r²SCAN gives Ta6GeBi in P4/mmm, #123 a heat of formation of 0.03 eV atom⁻¹.
r2SCAN+U gives ZnNiFeScO5 in P3m1, #156 a heat of formation of -2.14 eV atom⁻¹.
r²SCAN gives Ta2B in I4/mcm, #140 (spin-paired calculation) a heat of formation of -0.59 eV atom⁻¹.
r2SCAN+rVV10 gives ZrC2N4 in Pbcn, #60 a heat of formation of -0.65 eV atom⁻¹.
r²SCAN predicts that BaCu3PSe5 in P21/m has a heat of formation of -0.57 eV atom⁻¹.
r2SCAN+rVV10 predicts that La3RuAs5 in Cmce (no spin) has a heat of formation of -1.26 eV atom⁻¹.
GGA-PBEsol predicts that ordered LiGa0.75Al0.25Ge in P-4m2, #115 has a heat of formation of -0.29 eV atom⁻¹.
r2SCAN+U predicts that CaV4O9 in P4/n, #85 has a heat of formation of -2.66 eV atom⁻¹.